DFT results

r²SCAN gives an O atom (bonded to 1 Ga and 3 Zn; 3.04 Å from the defect) at interstitial H (charge +1; as a hydroxyl; nearest metals Zn at 2.4 Å, Zn at 2.5 Å, Zn at 2.7 Å, In at 3.1 Å and Ga at 3.4 Å) in low-density amorphous InGaZnO4 (5.53 g/cm³) (remark: such values missed their lab check; a learned potential made the glass; includes a lasting rearrangement of the glass) a ¹⁷O C_Q of 1.71 MHz and an asymmetry parameter η of the electric field gradient tensor of 0.30.